First-principles data

At the HSE06 level, HfCo7 (space group P-6m2) (remark: doubtful: it relaxed to a cell whose proportions differ from the given one's by over 8%) shows a density of states within about 0.2 eV of the Fermi energy of 0.321 states/eV per atom, a spin polarization P close to the Fermi level of -8.51 % and a largest single-site spin moment (m_max) of 2.119 μB.
At the SCAN level, Pd7In (space group I4/mmm) (at 2.5 GPa) shows a density of states within about 0.2 eV of the Fermi energy of 1.183 states/eV per atom.
According to LDA, trigonal Pd-Au-Cu-Sn compound Pd2AuCuSn4 (space group P-3m1, No. 164) (remark: doubtful) has a density of states within about 0.2 eV of the Fermi energy of 0.384 states/eV per atom.
According to LDA, WO2 (space group C2/c) has a density of states within about 0.2 eV of the Fermi energy of 0.343 states/eV per atom.